Task: estimate the HSE06 ΔSCF on r2SCAN geometries result for a Zn atom (neighbours O at 2.01, 2.04, 2.10 and 2.10 Å; H at 1.84 and 2.00 Å; nearest metal In at 2.97 Å; 1.84 Å from the defect) at an O vacancy holding two H (charge 0; as two H on metals; the missing O was bonded to 2 In, 1 Ga and 1 Zn; nearest metals Zn at 2.0 Å, Ga at 2.4 Å, In at 2.5 Å, In at 2.5 Å and Ga at 3.3 Å) in low-density a-InGaZnO<sub>4</sub> (ρ = 4.75 g/cm³) (remark: not checked against measurements; a learned potential made the glass).
Answer: Zn 2p XPS binding energy shift vs. the mean over Zn atoms in the defect-free film -0.20 eV